Simulation summary

| Formula | System | Method | Remark | Shortest Mo-Mo distance in the cluster [Å] | d$_{min}$ to surface N [Å] | q$_B$(cluster) [e] | net spin magnetisation of the cluster by Hirshfeld partitioning [Bohr magnetons] | Energy to detach the cluster from the support with its shape held frozen (positive if bound) [eV] |
|---|---|---|---|---|---|---|---|---|
| Mo_4/NH-TiN(111) (full NH layer on the next N sites) | most stable of the structures adsorbed flat | r2SCAN+rVV10 | an idealized termination; the flat form isn't level | 2.15 | 2.02 | 1.79 | 0.7 | 3.76 |
| Mo_5 cluster on α-cristobalite SiO$_2$(101) (4.9 NH$_2$/nm²) | most stable three-dimensional or standing geometry | r2SCAN+rVV10 | may include a change of the surface itself; the surface is metastable, as it has a lower form | 2.22 | 2.25 | 0.08 | 0.0 | 3.26 |